TiTaNbC3 [P4mm, No. 99] / r2SCAN+rVV10 / DOS near E_F (about ±0.4 eV): 0.304 states/eV per atom
NbAg3Au [Cm, No. 8] / optB88-vdW / DOS near E_F (about ±0.4 eV): 0.801 states/eV per atom
Pt6SnPb5 [R32, No. 155], (0001) plane strained biaxially by -2.25%, remaining dimensions unchanged / r2SCAN+SOC / DOS near E_F (about ±0.4 eV): 0.413 states/eV per atom / strain energy per atom: 18.64 meV per atom / average in-plane stress (tensile positive): -6.461 GPa
ZnAg3Zr4Bi4 [I4mm, No. 107] / hybrid DFT (HSE06) / DOS near E_F (about ±0.4 eV): 0.558 states/eV per atom
Mg2ScWS6 [R3, No. 146] / WC / DOS near E_F (about ±0.4 eV): 0.418 states/eV per atom
Ca2Co2CSi [C2/m] / HISS / DOS near E_F (about ±0.4 eV): 0.230 states/eV per atom
TiSSe [Pmn21] / rVV10 / DOS near E_F (about ±0.4 eV): 0.340 states/eV per atom
Lu2AgP2O [C2/m, No. 12] / optB88-vdW / DOS near E_F (about ±0.4 eV): 0.068 states/eV per atom
Ti2VC2Si [P6_3mc, No. 186] / rSCAN / DOS near E_F (about ±0.4 eV): 0.389 states/eV per atom
CdSnBiSb [Cm, No. 8] / DFT (r2SCAN) / DOS near E_F (about ±0.4 eV): 0.272 states/eV per atom / highest Γ-point phonon frequency of the simulation cell: 165.7 cm⁻¹
Hf3ZrH8 [I4/mmm, No. 139] / LAK / DOS near E_F (about ±0.4 eV): 0.185 states/eV per atom
Ti2SeO [P-62m, No. 189] / DFT-PBEsol / DOS near E_F (about ±0.4 eV): 0.297 states/eV per atom / highest Γ-point phonon frequency of the simulation cell: 433.3 cm⁻¹